DFT results

Within DFT (PBEsol), ScTi2InC (P4/mmm) is found to have an elastic constant C33 of 286.8 GPa, an elastic constant C44 of 86.53 GPa, a Poisson's ratio (Hill average) of 0.206, a longitudinal speed of sound in a polycrystal of 6.983 km/s, a transverse speed of sound in a polycrystal of 4.248 km/s and an elastic Debye temperature of 556.3 K.

Ti2Mo2Se5Te3 (P3m1) (+3% biaxial strain in the (0001) plane, other dimensions held) was studied in rVV10, where its density of states within about 0.4 eV of the Fermi level equals 0.420 states/eV per atom, its energy relative to the unstrained cell equals 17.77 meV/atom and its mean in-plane stress, positive in tension equals 3.889 GPa.

Within PET-OMat-S (machine-learned potential), Ti2Ru3P2 (R3m) is found to have a volume of 14.4 Å³ per atom.

Within DFT (PBEsol), Ba2CdC3N6 (C2/m) is found to have a volume of 17.2 Å³ per atom.

Within r2SCAN meta-GGA, 4H-SiC (P63mc) (+3% biaxial strain in the (10-10) plane) is found to have a lattice constant c of 10.38 Å, a density of 3.064 g/cm³, a mean distance to the nearest neighbour of 1.893 Å, a shortest distance from Si to its first shell of neighbours of 1.893 Å, a longest distance from Si to its first shell of neighbours of 1.946 Å and a strain normal to the (10-10) plane of -0.812 %. Experimentally, unstrained SiC (4H, P63mc) has a = 3.073, c = 10.053 Å (300 K, X-ray diffraction) and a density of 3.2 g/cm³.

tetragonal AgO was studied in r2SCAN meta-GGA, where its lowest optical phonon at the zone centre (negative if imaginary) equals 44.41 cm⁻¹, its mean lattice thermal conductivity at 300 K equals 3.537 W/(m K), its lattice thermal conductivity across the c axis at 300 K equals 3.379 W/(m K), its lattice thermal conductivity along the c axis at 300 K equals 3.852 W/(m K) and its mean lattice thermal conductivity at 300 K with a single isotope of each element equals 3.558 W/(m K).

YSc3C2Te2 (P3m1) was studied in SCAN+rVV10, where its density of states within about 0.2 eV of the Fermi level equals 0.264 states/eV per atom.

Within DFT-LDA, cesium sodium sulfide (CsNaS2) (Imm2) is found to have a lowest optical phonon at the zone centre (negative if imaginary) of 84.31 cm⁻¹.

Within DFT (PBEsol), RuCu4Al3 intermetallic (P3m1) is found to have a density of states within about 0.2 eV of the Fermi level of 0.464 states/eV per atom, a shear modulus (Hill average) of 51.95 GPa, a Young's modulus (Hill average) of 138.9 GPa, an elastic constant C11 of 204.9 GPa, an elastic constant C12 of 116.1 GPa and an elastic constant C13 of 93.11 GPa.

Ba1 C1 F1 (C2/m) was studied in r2SCAN meta-GGA, where its lattice constant a equals 7.717 Å, its lattice constant b equals 4.382 Å, its lattice constant c equals 7.657 Å, its density equals 4.334 g/cm³, its mean distance to the nearest neighbour equals 2.186 Å and its β of the conventional cell equals 94.80 °.

magnesium silver titanium selenide (MgAg2TiSe4) (I-4) was studied in TASK, where its calculated band gap equals 1.58 eV.

Within DFT (PBEsol), titanium palladium sulfide (TiPdS2) (P-6m2) is found to have a density of 5.294 g/cm³, a mean distance to the nearest neighbour of 2.293 Å, a lattice constant a of 3.250 Å, a lattice constant c of 7.487 Å and a mean distance from the Ti site to its 6 nearest neighbours of 2.393 Å.